DFT results

Formula & Space group & Case & Functional & Remark & Formation energy [eV per atom] & measured \\
\hline
RuCoPt2Al6 & P3m1 & - & DFT-HSE06 & - & -0.8 & - \\
HfLi$_2$BaSe$_4$ & I$\bar{4}$2m & - & DFT-PBEsol & - & -1.4 & - \\
Cd$_3$Pb$_3$SeTe$_5$ & Cm & - & DFT-r2SCAN & doubtful: it includes the strain energy of another functional's geometry & -0.5 & - \\
Sn$_3$MgS$_2$Se$_2$ & R$\bar{3}$m & - & SevenNet-l3i5 (machine-learned potential) & - & -0.6 & - \\
SnPbPt$_2$ & Fdd2 & - & DFT-HSE06 & - & -0.5 & - \\
InCd$_2$AuSe$_4$ & Cm & - & SOGGA & - & -0.3 & - \\
GeSb2Te4 & I-4m2 & - & rev-vdW-DF2 & - & 0.0 & GeSb2Te4 (phase not stated): formation enthalpy = -92 kJ/mol \\
AgCuSc$_2$Te$_4$ & Ima2 & - & r²SCAN-L & doubtful: it includes the strain energy of another functional's geometry & -0.9 & - \\
InYAl & P-62m & - & DFT-PBEsol & - & -0.4 & - \\
Sn$_3$ZnIr$_4$Ca$_2$ & P$\bar{4}$m2 & - & DFT-PBEsol & - & -0.4 & - \\
Sn$_3$Ni$_4$Y$_2$Mg & P$\bar{4}$m2 & - & r²SCAN+rVV10 & doubtful: it includes the strain energy of another functional's geometry & -0.5 & - \\
FeCuCl$_3$I & P1 & - & DFT-HSE06 & not the ground state; doubtful: it includes the strain energy of another functional's geometry & -0.9 & - \\
ordered In$_{0.6}$Ga$_{0.4}$As$_{0.2}$Sb$_{0.8}$ & R3m & - & DFT-r2SCAN & - & -0.2 & - \\
HgCuAgGeTe$_4$ & C2 & C2 order & DFT-HSE06 & doubtful: it includes the strain energy of another functional's geometry & -0.1 & - \\
GaZn$_2$Lu & Cmcm & - & mBEEF & doubtful: it includes the strain energy of another functional's geometry & -0.5 & - \\
Ag$_8$SbP$_2$ & C2/m & - & DFT-HSE06 & - & 0.1 & - \\